With r2SCAN, we obtain for Ti2RhPdAl2 (P-6m2) a field gradient Vzz (Ti) of 0.62 ×10²¹ V/m², a field gradient's asymmetry (Ti) of 0.00, a quadrupole coupling size (Ti) of 3.68 MHz, a highest NQR line (Ti) of 0.788 MHz, a field gradient Vzz (Rh) of 6.65 ×10²¹ V/m² and a field gradient's asymmetry (Rh) of 0.00.

With r2SCAN, we obtain for Hf2Zr2C3 (#12) a field gradient Vzz (Hf) of 18.5 ×10²¹ V/m², a field gradient's asymmetry (Hf) of 0.06, a quadrupole coupling size (Hf) of 1510 MHz, a highest NQR line (Hf) of 323 MHz, a field gradient Vzz (Zr) of -8.17 ×10²¹ V/m² and a field gradient's asymmetry (Zr) of 0.36.